First-principles data

r2SCAN meta-GGA gives gallium impurity atoms dissolved in HfC (space group Fm-3m, #225) (element-rich limits at μi = μi(pure element) or where a vacancy formation energy reaches zero, other compounds neglected) (remark: this method missed its lab check; this route is in doubt) an equilibrium Ea for Hf-vacancy-assisted diffusion from the ground-state site, Hf-rich of 13.80 eV and an equilibrium activation energy for diffusion by the Hf vacancy mechanism, relative to its most stable site (C-rich limit) of 9.83 eV.